Calculated properties

Task: estimate the r2SCAN result for CdHg3S4 (space group P3121).
Answer: magnetic moment per atom 0.0 μB/atom

Task: estimate the r2SCAN result for GaOsSc2 (space group P4/mmm).
Answer: magnetic moment per atom 0.0 μB/atom

Q: What does r2SCAN give for Rh4RuEu2B4 (space group Fmmm)?
A: The magnetic moment per atom is 1.2 μB/atom.

Task: estimate the r2SCANh result for double perovskite ReBa2LiO6.
Answer: magnetic moment per atom 0.0 μB/atom

Q: What does HSEsol give for Zn2MgP2 (space group F-43m)?
A: The magnetic moment per atom is 0.0 μB/atom.

Q: What does r2SCAN give for PbHgCa6O2 (space group Fm-3m)?
A: The magnetic moment per atom is 0.0 μB/atom.

Task: estimate the PBE result for SrTl (space group Pm-3m).
Answer: magnetic moment per atom 0.0 μB/atom

Q: What does r2SCAN give for NbSc2LiC2 (space group R-3m)?
A: The magnetic moment per atom is 0.0 μB/atom.

Q: What does r2SCAN give for Th3SiC (space group Cmcm)?
A: The magnetic moment per atom is 0.0 μB/atom.

Task: estimate the r2SCAN+rVV10 result for RbLiHgCl4 (space group I-4).
Answer: magnetic moment per atom 0.0 μB/atom

Task: estimate the r2SCAN+rVV10 result for HgPSe3 (space group P-31m).
Answer: magnetic moment per atom 0.0 μB/atom

Q: What does r2SCAN+U give for Nb2CrO6 (space group Cmc21)?
A: The magnetic moment per atom is 0.0 μB/atom.